[r2SCAN] Cs2KOF (P-1): formation energy = -1.80 eV per atom